{"compound": "Ba3Cr2S6", "space_group": "R-3c", "system": "(11-23) surface", "method": "DFT-r2SCAN", "remark": "may be polar", "γ_surf [J/m2]": 0.7}
{"compound": "Mg4Ti5SnO16", "space_group": "Cm", "system": "(10-1) surface", "method": "DFT-r2SCAN", "γ_surf [J/m2]": 1.1}
{"compound": "TaSe3", "space_group": "P2_1/m", "system": "(20-1) surface", "method": "r²SCAN+D4", "γ_surf [J/m2]": 0.2}
{"compound": "Mn11Si8", "space_group": "Pnma", "system": "(100) surface", "method": "DFT-r2SCAN", "γ_surf [J/m2]": 1.9}
{"compound": "Y4Ti3SnO14", "space_group": "R-3m", "system": "(20-25) surface", "method": "DFT-r2SCAN", "γ_surf [J/m2]": 1.4}
{"compound": "ZrTa3N6", "space_group": "Ia-3", "system": "(110) surface", "method": "DFT-r2SCAN", "γ_surf [J/m2]": 1.5}
{"compound": "Sr2Cu3Sn5", "space_group": "Ibam", "system": "(121) surface", "method": "DFT-r2SCAN", "γ_surf [J/m2]": 0.6}
{"compound": "Zr2NbGe2", "space_group": "P4/mbm", "system": "(310) surface", "method": "DFT-r2SCAN", "γ_surf [J/m2]": 2.1}
{"compound": "Sc2CdGe2", "space_group": "P4/mbm", "system": "(211) surface", "method": "DFT-r2SCAN", "γ_surf [J/m2]": 1.1}
{"compound": "Cd2Ge2SbAs3", "space_group": "C2", "system": "(10-1) surface", "method": "r²SCAN+rVV10", "γ_surf [J/m2]": 0.7}
{"compound": "HfOsGe", "space_group": "P-62m", "system": "(10-11) surface", "method": "DFT-r2SCAN", "γ_surf [J/m2]": 2.2}
{"compound": "LaLu7Bi8O32", "space_group": "I4", "system": "(112) surface", "method": "DFT-r2SCAN", "remark": "may be polar", "γ_surf [J/m2]": 1.1}
{"compound": "La2Pd3Al2", "space_group": "Cmcm", "system": "(061) surface", "method": "DFT-r2SCAN", "γ_surf [J/m2]": 1.2}
{"compound": "Cd3Zn12MnSe16", "space_group": "I-43m", "system": "(211) surface", "method": "DFT-r2SCAN", "γ_surf [J/m2]": 0.6}
{"compound": "MAX-phase Hf2GeC", "system": "(10-11) surface", "method": "DFT-r2SCAN", "γ_surf [J/m2]": 2.1}
{"compound": "V2CrRe", "space_group": "Fm-3m", "system": "(331) surface", "method": "DFT-r2SCAN", "γ_surf [J/m2]": 3.2}
{"compound": "pyrite-type IrO2", "system": "(111) surface", "method": "DFT-r2SCAN", "γ_surf [J/m2]": 1.8}
{"compound": "Ge5Te6", "space_group": "C2/m", "system": "(110) surface", "method": "DFT-r2SCAN", "γ_surf [J/m2]": 0.2}
{"compound": "Cr5Si3", "space_group": "I4/mcm", "system": "(110) surface", "method": "DFT-r2SCAN", "γ_surf [J/m2]": 1.8}
{"compound": "Ti3VMo", "space_group": "P2_1/m", "system": "(10-3) surface", "method": "DFT-r2SCAN", "γ_surf [J/m2]": 2.2}
{"compound": "BiSc3Te2", "space_group": "Cmcm", "system": "(310) surface", "method": "DFT-PBEsol", "γ_surf [J/m2]": 0.8}
{"compound": "Ag2CuSbSe4", "space_group": "I-42m", "system": "(112) surface", "method": "r²SCAN+rVV10", "γ_surf [J/m2]": 0.4}
{"compound": "FeCo4Ni8", "space_group": "C2/m", "system": "(205) surface", "method": "DFT-r2SCAN", "γ_surf [J/m2]": 2.5}
{"compound": "Rh7In3", "space_group": "P2_1/m", "system": "(10-2) surface", "method": "DFT-r2SCAN", "γ_surf [J/m2]": 1.5}